Calculations on the Alᵢ defect in sphalerite (ZnS) with DD-RSH-CAM (remark: a lower state may be missing; the guest may have taken a host atom's site; this method missed its lab check) yield a (+/−) thermodynamic transition level above the valence band edge of 3.74 eV and a (+/−) thermodynamic transition level below the conduction band edge of 0.35 eV. Calculations on an excess oxygen atom in a-Mo₃₆Si₁₈N₄₆ (averaged over the simulated samples, no tunneling contribution) with r2SCAN + harmonic transition-state theory (remark: not checked against measurements; the glass itself settled at a saddle, which makes this unsure; a most stable site has a host atom moved to another place, and a lower one may have been missed; for H in metallic glasses such barriers are mostly above the measured ones; a learned potential made the glass; may be off by several orders of magnitude) yield a base-10 logarithm of the diffusivity in m²/s at 25 °C of -59.0, a base-10 logarithm of the diffusivity in m²/s at 100 °C of -48.5 and a base-10 logarithm of the diffusivity in m²/s at 400 °C of -29.9. With r2SCAN, we obtain for an O atom (bonded to 2 In and 1 Zn; 2.69 Å from the defect) at an O vacancy holding two H (charge 0; as two H on metals; the missing O was bonded to 1 In and 2 Zn; nearest metals Zn at 2.0 Å, In at 2.1 Å, Zn at 2.3 Å, In at 3.4 Å and In at 3.4 Å) in amorphous In-Zn oxide (In:Zn = 2:1) (remark: such values missed their lab check; a learned potential made the glass) a ¹⁷O quadrupolar coupling constant C_Q of 5.26 MHz and an electric field gradient asymmetry parameter of 0.37. With harmonic transition-state theory on r2SCAN+rVV10//rev-vdW-DF2, we obtain for CH₃CH₂I* → C₂H₅* + I* on acac-precovered Mo(110) (2.3 acac/nm²) (1.75 nm² cell, acac: acetylacetonate) (remark: the same calculation in rev-vdW-DF2 missed its lab check on clean surfaces' barriers; the layer rearranges into a higher form than its reference, and a lower one may exist; the layer has a lower arrangement that the search missed) a lg(k_rev/s⁻¹) at 300 °C, site-normalised, unit coverages of -13.0. With TASK on r2SCAN geometries, we obtain for Si (Fd-3m) doped with 0.781 at.% substitutional Ti (3.9×10²⁰ cm⁻³) (periodic neutral impurities, r2SCAN lattice of the undoped host, spin-orbit coupling neglected) (remark: not checked against measurements) a free-carrier-to-dopant ratio n_free/N_dop (carriers in host bands) of 0.00. Calculations on Co [P6₃/mmc] (fully relaxed (112̄0)[0001] shear deformation) with PBEsol yield a G (small strain) of 113 GPa. Calculations on (Al, Sc)-codoped Hf₀.₅Zr₀.₅O₂ in the antipolar Pbca structure (3.12% and 3.12% cation substitution, respectively, with compensating vacancies at 1.56% of O sites) (zero external stress, random alloy modelled by one Hf₁₅Zr₁₅AlScO₆₃ SQS) with r2SCAN+rVV10 yield a cell volume per cation of 33.09 Å3. With HSE06 ΔSCF on r2SCAN+rVV10 geometries, we obtain for a Xe atom (no bond to the surface) of reacted XeF2 (split into Xe (with no bond to the surface) and 2 × F (on Hf)) on aminated (001)-oriented monoclinic HfO₂ with surface densities of 3.8 nm⁻² for bridging NH₂ and 3.8 nm⁻² for bridging OH (adsorbate coverage of 0.95 per nm²) (remark: its lab check passed, but had no case like this; the surface is metastable, as it has a lower form; other products may be lower) a Xe 3d5/2 BE (vs. E_vac of the adsorbate-free surface, one-point calibration to experiment) of 674.94 eV.